DFT results

At the r²SCAN level, the Sc-Pt-Al compound ScPtAl (Pnma, no. 62) shows a mean atomic volume of 17.5 A^3/atom.
At the r²SCAN+rVV10 level, CaFeO2 (P-4m2) shows a largest principal effective mass of holes of 2.26 m_0, an energy separation between the highest and second-highest valence bands at the VBM k-point of 0.74 eV, a minimum energy separation to the next conduction band for states near the CBM of 0.83 eV and a smallest energy separation to the next band among states near the valence band maximum of 0.06 eV.
According to r²SCAN+rVV10, the potassium yttrium telluride KYTe2 (R-3m, no. 166) has a magnetic moment per atom of 0.00 μB per atom.
At the r²SCAN level, La2PdPtP2 (P-6m2) shows a magnetic moment per atom of 0.00 μB per atom.